First-principles data

* Ta2VNbO10 (Amm2, orthorhombic): MS2 mean electron mass 1.22 electron masses
* ScSbI6 (R3, rhombohedral): PBE+D3(BJ) (remark: doubtful) mean electron mass 2.43 electron masses
* Mg2CdO3 (P-3m1, trigonal), on the lattice of Mg2ZnO3: DFT-PBEsol mean electron mass 0.33 electron masses
* SiO2 (Cc, monoclinic), -1.5% uniaxial strain along [100]: DFT-r2SCAN mean electron mass 0.56 electron masses [experiment: SiO2 (amorphous): electron mass 0.5 m_e (film, tunnelling effective mass, thermally grown thin oxide, Fowler-Nordheim tunnelling)]
* Sn2Ge2Se3Te (Pm, monoclinic), +1.6% uniaxial strain along [010], other dimensions held: GLLB-SC mean electron mass 0.32 electron masses
* Mg2GeO4 (P-3m1, trigonal): DFT-r2SCAN mean electron mass 0.39 electron masses
* YSc2InN4 (I4/mmm, tetragonal), on the lattice of YSc2GaN4: DFT-PBEsol mean electron mass 0.30 electron masses
* Ba3ZrHf2O9 (P4/mmm, tetragonal), -1.5% uniaxial strain along [001]: revPBE mean electron mass 0.49 electron masses
* cubic K2SnBr6 (Fm-3m, cubic), +1.6% biaxial strain in the (001) plane: GLLB-SC mean electron mass 0.39 electron masses
* NaScHf2O6 (I-42m, tetragonal): DFT-PBEsol (remark: doubtful) mean electron mass 3.86 electron masses
* ordered Hf0.25Zr0.75O2 (Amm2, orthorhombic): DFT-PBEsol mean electron mass 0.82 electron masses
* YSc2GaN4 (P4/mmm, tetragonal), +1.5% biaxial strain in the (001) plane, other dimensions held: DFT-PBE mean electron mass 0.25 electron masses
* Sc2GaN3 (P-3m1, trigonal), +1.2% biaxial strain in the (0001) plane: LAK mean electron mass 0.46 electron masses
* BaSrZr2O6 (P4/mmm, tetragonal), +1% biaxial strain in the (001) plane: DFT-PBEsol mean electron mass 0.49 electron masses
* CaSnO2 (P4mm, tetragonal): PBE+D3(BJ) mean electron mass 0.40 electron masses
* Ba2CaTi3O9 (P-3m1, trigonal), on the lattice of Ba2SrTi3O9: LDA+U mean electron mass 0.62 electron masses
* Hg2ZnTe3 (C2, monoclinic), +1% biaxial strain in the (001) plane: RPBE+D3 mean electron mass 0.25 electron masses
* Li4H4SeSO10 (P1): DFT-PBEsol mean electron mass 1.11 electron masses
* Ga3Al5As8 (P3m1), -1.2% biaxial strain in the (11-20) plane: DFT-r2SCAN mean electron mass 0.15 electron masses
* Cu3In2AlO6 (C2/m, monoclinic), -1% uniaxial strain along [100]: optB88-vdW mean electron mass 0.47 electron masses
* wurtzite AlSb, +2.25% biaxial strain in the (0001) plane: DFT (LDA) mean electron mass 0.14 electron masses [experiment: unstrained AlSb (zincblende, F-43m): electron mass 0.39 m_e]
* Y2Bi2Se3Te3 (Cm, monoclinic), -3% biaxial strain in the (100) plane: PBE+D3(BJ) (remark: doubtful) mean electron mass 0.60 electron masses
* RbAsF6 (R-3, rhombohedral): r2SCAN+D4 mean electron mass 0.87 electron masses
* SrAl2ZrO6 (I-42m, tetragonal): SCAN mean electron mass 1.21 electron masses